DFT results

amorphous In-Ga oxide (In:Ga = 1:2), O atom (bonded to 2 In and 1 Ga; 2.87 Å from the defect) at an O vacancy with two H 3.5 and 4.1 Å away (charge 0; as two H on metals; the missing O was bonded to 1 In and 2 Ga; the metals nearest to the vacant site are Ga at 2.0 Å, In at 2.0 Å, Ga at 2.3 Å, In at 3.0 Å and In at 3.5 Å); r²SCAN (remark: such values missed their lab check; a learned potential made the glass); NQCC C_Q for ¹⁷O: 5.39 MHz; ηQ: 0.71
a-Ga-Zn-O (cation ratio Ga:Zn = 1:1), O atom (bonded to 2 Ga and 2 Zn at 1.99 to 2.05 Å), defect-free, quenched sample 4; r2SCAN with semicore states (remark: such values missed their lab check; a learned potential made the glass; the sign means little, as η is near 1); NQCC C_Q for ¹⁷O: 2.39 MHz
a-Ga-Zn-O (cation ratio Ga:Zn = 1:2), O atom (bonded to 4 Zn; 3.34 Å from the defect) at interstitial H (charge -1; as a hydroxyl; nearest metals Zn at 2.4 Å, Zn at 2.4 Å, Zn at 2.4 Å, Zn at 2.7 Å and Ga at 2.9 Å); HSE06 on r2SCAN geometries (remark: such values missed their lab check; a learned potential made the glass; it may ionize in a larger cell; metals trap two of the electrons, and in HSE06 such forms are almost never as stable as charge +1; includes a lasting rearrangement of the glass); NQCC C_Q for ¹⁷O: -1.22 MHz
a-Ga-Zn-O (cation ratio Ga:Zn = 2:1), O atom (bonded to 2 Ga and 1 Zn at 1.81 to 1.96 Å), defect-free, quenched sample 3; LAK on r2SCAN geometries (remark: such values missed their lab check; a learned potential made the glass); NQCC C_Q for ¹⁷O: 4.49 MHz
amorphous In-Ga-Zn oxide (In:Ga:Zn = 2:3:1), O atom (neighbours Ga at 1.79 Å (which has 4 O), In at 2.11 Å (5 O), In at 2.14 Å (6 O); 3.22 Å from the defect) at an O vacancy with one H 2.5 Å away (charge -1; as H on metal; the missing O was bonded to 2 Ga and 1 Zn; the metals nearest to the vacant site are Ga at 1.4 Å, Zn at 1.6 Å, Ga at 2.9 Å, Ga at 3.4 Å and Zn at 3.4 Å); r²SCAN (remark: such values missed their lab check; a learned potential made the glass; metals trap two of the electrons, and in HSE06 such forms are almost never as stable as charge +1); NQCC C_Q for ¹⁷O: 4.77 MHz; ηQ: 0.78
amorphous phase of In-Ga-Zn-O with 2:1:3 cation stoichiometry, O atom (bonded to 1 In, 1 Ga and 2 Zn; to 1 Ga and 2 Zn without the defect; 3.08 Å from the defect) at an O vacancy (charge 0; the missing O was bonded to 1 Ga and 2 Zn; nearest metals Ga at 1.4 Å, Zn at 1.5 Å, Zn at 2.1 Å, Zn at 3.1 Å and In at 3.5 Å); LAK on r2SCAN geometries (remark: such values missed their lab check; a learned potential made the glass); NQCC C_Q for ¹⁷O: 3.31 MHz
amorphous Ga-Zn oxide (Ga:Zn = 5:1), O atom (bonded to 1 Ga and 2 Zn; to 2 Ga and 1 Zn without the defect; 3.86 Å from the defect) at an O vacancy holding one H (charge +1; as H on metal; the missing O was bonded to 2 Ga and 1 Zn; nearest metals Ga at 2.0 Å, Ga at 2.0 Å, Zn at 2.6 Å, Ga at 3.1 Å and Ga at 3.3 Å); LAK on r2SCAN geometries (remark: such values missed their lab check; a learned potential made the glass); NQCC C_Q for ¹⁷O: 4.00 MHz
amorphous phase of In-Ga-Zn-O with 3:2:1 cation stoichiometry, O atom (bonded to 2 In and 2 Ga; to 2 In and 1 Ga without the defect; 2.69 Å from the defect) at an O vacancy with two H 2.1 and 4.1 Å away (charge +2; as one H on metal and a hydroxyl; the missing O was bonded to 1 In and 2 Ga; the metals nearest to the vacant site are Ga at 2.4 Å, In at 2.5 Å, Ga at 2.6 Å, In at 3.2 Å and In at 3.3 Å); LAK on r2SCAN geometries (remark: such values missed their lab check; a learned potential made the glass); NQCC C_Q for ¹⁷O: 2.32 MHz
a-In-Ga-O (cation ratio In:Ga = 1:5), O atom (bonded to 1 In and 2 Ga; 3.06 Å from the defect) at interstitial H (charge -1; as H on metal; nearest metals Ga at 1.9 Å, In at 1.9 Å, Ga at 3.0 Å, Ga at 3.2 Å and Ga at 3.5 Å); HSE06 on r2SCAN geometries (remark: such values missed their lab check; a learned potential made the glass; usually not the lowest form at this charge); NQCC C_Q for ¹⁷O: 4.68 MHz
a-In-Zn-O (cation ratio In:Zn = 5:1), O atom (bonded to 2 In and 1 Zn; 3.25 Å from the defect) at interstitial H (charge -1; as H on metal; nearest metals In at 1.8 Å, In at 2.3 Å, In at 2.4 Å, In at 3.6 Å and In at 3.7 Å); r²SCAN (remark: such values missed their lab check; a learned potential made the glass; usually not the lowest form at this charge; includes a lasting rearrangement of the glass); NQCC C_Q for ¹⁷O: 3.67 MHz; ηQ: 0.38
a-In-Zn-O (cation ratio In:Zn = 2:1), O atom (bonded to 2 In and 2 Zn; 3.91 Å from the defect) at an O vacancy holding two H (charge +2; as one H on metal and a hydroxyl; the missing O was bonded to 4 In; nearest metals In at 2.1 Å, In at 2.3 Å, In at 2.3 Å, In at 2.7 Å and Zn at 3.7 Å); r²SCAN (remark: such values missed their lab check; a learned potential made the glass); NQCC C_Q for ¹⁷O: 2.36 MHz; ηQ: 0.29
amorphous Ga2O3 (a-Ga2O3), O atom (bonded to 3 Ga at 1.86 to 1.93 Å), defect-free, quenched sample 8; LAK on r2SCAN geometries (remark: such values missed their lab check; a learned potential made the glass); NQCC C_Q for ¹⁷O: 5.68 MHz